Calculated properties

MACE-MPA-0 (machine-learned potential) gives LaTiO (P4/nmm) a lowest optical phonon frequency at Γ (imaginary shown as negative) of 77.95 cm^-1.
PET-OMat-S (machine-learned potential) predicts that Zr2Ir3Cd2 (R-3m) (-2.4% uniaxial strain along [1-100]) has a lowest optical phonon frequency at Γ (imaginary shown as negative) of 65.29 cm^-1.
r2SCAN gives tetragonal Ni2Ga (I4/mcm) (at 8 GPa) a lowest optical phonon frequency at Γ (imaginary shown as negative) of -38.65 cm^-1.
PET-OMat-S (machine-learned potential) predicts that Y2ZnAlC (P4/mmm) has a lowest optical phonon frequency at Γ (imaginary shown as negative) of -87.59 cm^-1.
GAM gives MgSe (P42/mnm) a lowest optical phonon frequency at Γ (imaginary shown as negative) of 59.97 cm^-1, a direction-averaged optical dielectric constant of 4.337, a directionally averaged long-wavelength refractive index of 2.083 and a refractive index difference ne − no of -0.004. When MgSe (rock salt, Fm-3m) is measured, the refractive index is 2.44 (at 589 nm). When MgSe (rock-salt, Fm-3m) is measured, the electronic permittivity is 5.95.
PBEsol predicts that orthorhombic InB4P5 (Imm2) has a lowest optical phonon frequency at Γ (imaginary shown as negative) of 65.04 cm^-1.
GAM gives tetragonal MgAl2Se4 (I-42m) a lowest optical phonon frequency at Γ (imaginary shown as negative) of 95.86 cm^-1, a direction-averaged optical dielectric constant of 5.291, a directionally averaged long-wavelength refractive index of 2.300 and a refractive index difference ne − no of -0.095.
r²SCAN+D4 predicts that tetragonal KAlSiO4 (I-4) has a lowest optical phonon frequency at Γ (imaginary shown as negative) of 79.91 cm^-1, a direction-averaged optical dielectric constant of 2.268, a directionally averaged long-wavelength refractive index of 1.506 and a refractive index difference ne − no of -0.004. In experiments on KAlSiO4 (kaliophilite), the refractive index is 1.532 (at 589 nm) and the size of the birefringence is 0.005 (single crystal, at 589 nm).